Calculated properties

AM05 predicts that B1-MoN in Fm-3m has a density of states within about 0.2 eV of the Fermi level of 0.820 states/eV per atom. GGA-PBE predicts that SrAu$_{4}$P$_{2}$ in R-3m has a density of states within about 0.2 eV of the Fermi level of 0.215 states/eV per atom. GGA-PBEsol predicts that MoTaC$_{2}$ in P4/mmm (in the unit cell of ZrTaC$_{2}$) has a density of states within about 0.2 eV of the Fermi level of 0.522 states/eV per atom, a mean Fermi velocity of 6.236 10⁵ m/s, a shear modulus (Hill average) of 156.3 GPa, a Young's modulus (Hill average) of 378.0 GPa, an elastic constant C11 of 413.1 GPa and an elastic constant C12 of 133.3 GPa. GGA-PBE predicts that ReSnS2Se2 in P3m1 has a density of states within about 0.2 eV of the Fermi level of 0.379 states/eV per atom, a spin polarisation near the Fermi level of 57.95 % and a largest spin moment on one atom of 0.793 μB.